DFT results

We ran r²SCAN-D4/SMD//B3LYP-D4 on aqueous Si-N bond scission in Si(NHSiH3)2(OH)-NHSiH3 (a cluster representing silicon nitride) by HF in the presence of H3O⁺ (3 extra explicit H2O, [preassociated etchant] = 1 M, associative mechanism) (remark: this method missed its lab check; the change with temperature is unreliable; ωB97M-V's Si-N barriers are far below those from measured etch rates) and found that its per-bond log10 TST rate (rate in s⁻¹) for 1 M preassociated etchant at T = 80 °C is 6.7.